First-principles data

rVV10 predicts that AsTe2 (P21) has a density of states within about 0.4 eV of the Fermi level of 0.331 states/eV per atom and a highest zone-centre vibration of the computed cell of 189.9 cm⁻¹.

LDA predicts that CaMgSn (P4/nmm) has a density of states within about 0.4 eV of the Fermi level of 0.233 states/eV per atom.

HISS predicts that TiRh2Si (Fmmm) has a density of states within about 0.4 eV of the Fermi level of 0.129 states/eV per atom.

r²SCAN predicts that HfPdAuIn (Imm2) has a density of states within about 0.4 eV of the Fermi level of 0.395 states/eV per atom and a highest zone-centre vibration of the computed cell of 154.1 cm⁻¹.

HSEsol predicts that LaAg2Au2 (Immm) has a density of states within about 0.4 eV of the Fermi level of 0.359 states/eV per atom and a highest zone-centre vibration of the computed cell of 195.7 cm⁻¹.

HSE06 predicts that SrYAl4 (F-43m) has a density of states within about 0.4 eV of the Fermi level of 0.451 states/eV per atom.

r²SCAN gives B3AlN3As (Pm) a density of states within about 0.4 eV of the Fermi level of 0.135 states/eV per atom and a highest zone-centre vibration of the computed cell of 1123 cm⁻¹.

PBEsol gives Si2GeC (P-4m2) a density of states within about 0.4 eV of the Fermi level of 0.197 states/eV per atom.